Simulation summary

the gas-phase ion-pair formation e⁻ + PH2Br → PH2⁺ + Br⁻ + e⁻ was studied in PBE0-D3(BJ)//ωB97X-D3(BJ) (remark: not checked against measurements), where its reaction threshold energy from thermochemistry at 0 K equals 9.47 eV.
Within harmonic transition-state theory on optB88-vdW//rev-vdW-DF2, the elementary step SiH* → H* + Si* on C54-TiSi2(111) with Si termination (remark: the same calculation in rev-vdW-DF2 missed its lab check on barriers; the surface itself rearranges) is found to have a log10(k_rev/s⁻¹) at 300 °C, per site at unit coverages of 9.5.
Al-doped ferroelectric HfO2 (Pca21, 6.25% cation substitution, 1.56% of O sites vacant for charge compensation) with dopants filling adjacent (001) cation planes one after another (Hf30Al2O63 simulation cell under stress-free conditions, homogeneous 180° switching with the roles of the ferroelectric and spacer layers reversed) was studied in r2SCAN (remark: not checked against measurements), where its end-point energy difference of the switching path (final minus initial) at fixed dopant arrangement equals 23.9 meV per formula unit and its spontaneous polarisation along c, taken as half the switched charge equals 44.8 μC cm⁻².
Within HSE06 (partly with r²SCAN force constants) + T-matrix and Boltzmann transport, an interstitial Zn atom (Zn_{i}) in cubic diamond (C) (electrically neutral) (remark: the same calculation in r2SCAN missed its lab check; rough, as it's largely extrapolated to long waves; from a small supercell, whose images affect the defect strongly) is found to have a lattice part of the thermal conductivity at 300 K with 1 × 10²¹ defects per cm³ of 143 W/mK.